DFT results

PBE gives LaMn9Si4 [I4/mcm] a volume of 13.0 Å³ per atom.